Computed values

| Crystal | Space group | Method | Remark | net spin moment [Bohr magnetons per atom] |
|---|---|---|---|---|
| ZrVCo | Cmcm | r2SCAN | - | 0.0 |
| Co₄Th₃Si₄ | Immm, no. 71 | PBE | - | 0.1 |
| Mn3Rh | I4/mmm | r2SCAN | - | 0.1 |
| V₂TaFeO₈ | Immm, no. 71 | r2SCAN+U | - | 0.0 |
| OsMoB₄ | P6̄m2, no. 187 | PBE | - | 0.0 |
| MgYbC₃ | C2/m, no. 12 | r2SCAN | - | 0.0 |
| silicon diarsenide | P3̄1m, no. 162 | r2SCAN+rVV10 | - | 0.0 |
| SnIn₂Te₂ | R3̄m, no. 166 | r2SCAN+rVV10 | - | 0.0 |
| Na2AgPO4 | I-42m | r2SCAN | - | 0.0 |
| BaRhPt | P4122 | PBE | - | 0.0 |
| TiLa₂N₂S₂ | Fmm2, no. 42 | r2SCAN+rVV10 | - | 0.0 |
| FeNi₂LiO₄ | P4/mmm, no. 123 | r2SCAN+U | - | 0.0 |
| Cr4FeGaSi2 | I4/mcm | PBEsol | - | 0.3 |
| strontium sulphate | F4̄3m, no. 216 | r2SCAN | - | 0.0 |
| UCe₂O₆ | Immm, no. 71 | r2SCAN+U | the magnetic order is undecided | 0.2 |
| dieuropium trioxide | C2/m, no. 12 | r2SCAN | - | 2.4 |
| Ba₂LiIO₆ | Fm3̄m, no. 225 | PBE | - | 0.0 |
| TcCsCl₃ | P6₃/mmc, no. 194 | r2SCAN+rVV10 | - | 0.0 |
| Cs2LiSiS4 | C2/m | r2SCAN | - | 0.0 |
| CuAgNa₂F₆ | P2₁/c, no. 14 | r2SCAN | - | 0.0 |
| Cu₄PdYb | F4̄3m, no. 216 | r2SCAN | - | 0.0 |
| Ag₂Te₄IBr | P1, no. 1 | r2SCAN+rVV10 | - | 0.0 |
| lithium aluminum disulfide | P4̄m2, no. 115 | r2SCANh | - | 0.0 |
| Co₂Mn | I4/mmm, no. 139 | PBE | - | 0.7 |
| calcite calcium carbonate | - | r2SCAN+rVV10 | - | 0.0 |
| VTcF6 | Fm-3m | r2SCAN+U | - | 0.0 |
| H₂SiO₂ | Im3̄, no. 204 | r2SCAN | - | 0.0 |
| NaAuC₂N₂ | R3̄m, no. 166 | r2SCANh | - | 0.0 |
| brownmillerite GaMnSr₂O₅ | - | PBE | - | 0.0 |
| LiTl3F6 | Fm-3m | HSE06 | - | 0.0 |
| FeMnKSe₃ | C222₁, no. 20 | r2SCAN | - | 0.0 |
| orthorhombic VGdO₃ | - | r2SCAN+U | - | 1.0 |